First-principles data

At the r²SCAN molecular dynamics level, the recoil ejection of O from the surface of fluorinated m-HfO$_2$(001), 7.6 F nm⁻² in bridging sites (50° off-normal (outward) kick at a random open azimuth on the O atom 0.21 Å under the highest atom, 2-fold O-Hf bonded to the surface, 1.06 nm² surface cell at 0 K) (remark: not checked against measurements; a weaker kick sends it skimming sideways, and might free it in the end) shows a threshold recoil energy of 16.0 eV and a threshold recoil energy divided by the unrelaxed removal energy of 1.64.